First-principles data

Ge(110) with H termination away from the reaction site, reaction GeH3SiH3(g) → GeH2SiH3* + H* (dissociative adsorption) at two bonded surface atoms (bare Ge and bare Ge), surface cell area 1.36 nm²
functional: transition-state theory on r2SCAN+rVV10
remark: this method missed its lab check on barriers
log10 of the reaction rate per free site in s⁻¹ from the gas at 1 Torr and 300 °C: -1.0
log10 of the reaction rate per free site in s⁻¹ from the gas at 1 Torr and 400 °C: -0.6
log10 of the reaction rate per free site in s⁻¹ from the gas at 1 Torr and 500 °C: -0.3
log10(k/s⁻¹) from the adsorbed state at 300 °C: 6.5
log10(k/s⁻¹) from the adsorbed state at 400 °C: 7.4
log10(k/s⁻¹) from the adsorbed state at 500 °C: 8.0